1. NbCrCa<sub>2</sub>O<sub>6</sub> (space group P2<sub>1</sub>/c, monoclinic): r2SCAN+U largest site-resolved magnetic moment 2.39 μB, saturation magnetisation μ_0M_s 0.00 T, magnetic energy difference ΔE = E<sub>other</sub> − E<sub>FM</sub> (lowest-energy other order) -13 meV per magnetic atom